Calculated properties

r²SCAN gives Sc3AuAl3Sn2 in P-62m an elastic constant (C11) of 128 GPa, an elastic constant (C12) of 70.5 GPa, an elastic constant (C13) of 59.4 GPa, an elastic constant (C33) of 161 GPa and an elastic constant (C44) of 49.9 GPa.

r2SCAN+rVV10 predicts that Sn<sub>2</sub>SrSe<sub>3</sub> in P-3m1 has an electron mass (in the ab plane) of 0.19 m_e and an electron mass (along c) of 0.42 m_e.

r²SCAN gives MgScVS4 in Imma a volume of 20 Å³ per atom.

HSE06 predicts that InAuZn<sub>2</sub>S<sub>4</sub> in I-42m has a calculated least direct gap of 1.59 eV, a calculated band gap with spin-orbit coupling of 1.51 eV and a calculated least direct gap with spin-orbit coupling of 1.51 eV.